Calculated properties

Within PBEsol, Si: the Si(001) surface with 4 O added, structure ccd023 is found to have an energy relative to the starting structure of -1.97 eV.